Simulation summary

When a substrate-free HfO₂ film with a thickness of 8 cation layers, cut parallel to the (101) plane of the polar Pca21 crystal (polar axis c, 1×2 cell, with 3 × (OH⁻ added on the positive face and H⁺ added on the negative face) per 73 Å² cell) is calculated with one-shot HSE06 on r²SCAN+rVV10 orbitals and geometries (remark: not checked against measurements; sensitive to the arrangement of H; the k-mesh can miss a band edge), the electron affinity (EA) based on the bulk conduction band edge, on the face with positive polarisation charge is 1.22 eV and the Eea relative to the bulk conduction-band edge (negatively polarised face) is 0.39 eV.

When a free-standing (110) film of 8 cation layers cut from monoclinic (P21/c) ZrO2 (with 1 NH3 taken up on each face per 39 Å² cell) is calculated with one-shot HSE06 on r²SCAN+rVV10 orbitals and geometries (remark: not checked against measurements; sensitive to the arrangement of H; the k-mesh can miss a band edge), the electron affinity (EA) based on the bulk conduction band edge, averaged over the top and bottom surfaces is 0.29 eV.